{"formula": "BiN2F5", "sg": "No. 71", "case": "under +1.2% shear between [010] and [100]", "xc": "r²SCAN+D3(BJ)", "lowest Γ-point phonon frequency excluding acoustic modes (imaginary reported as negative) [cm-1]": 45.60}
{"formula": "Al2Ga2TiO8", "sg": "No. 12", "xc": "HSE", "calculated electronic band gap [eV]": 4.4}
{"formula": "Ca2LaSc", "sg": "No. 99", "case": "same cell size and shape as Ca2LaY", "xc": "GGA-PBEsol", "remark": "doubtful", "bulk resistivity at room temperature [μΩ cm]": 111}
{"formula": "SrZn2O3", "sg": "Cmmm", "xc": "r²SCAN", "theoretical density [g/cm^3]": 5.306, "mean NN distance [Å]": 2.034, "unit cell dimension a [Å]": 4.159, "cell parameter along the b axis [Å]": 11.61, "cell parameter along the c axis [Å]": 3.454, "mean Zn-site bond distance (CN = 4) [Å]": 2.004}
{"formula": "Sc2S2Te", "sg": "No. 71", "case": "+1.5% (100) biaxial strain", "xc": "HSE", "calculated direct band gap [eV]": 2.173}
{"formula": "AgCu5", "sg": "No. 123", "xc": "EAM (force field)", "average volume per atom [A^3/atom]": 13}
{"formula": "CaGaH5", "sg": "No. 216", "xc": "MS2", "electron effective mass [m0]": 0.44}
{"formula": "TiNbCAs", "sg": "P-6m2", "xc": "rVV10", "average DOS within approximately ±0.2 eV of the Fermi level [states/eV per atom]": 0.340}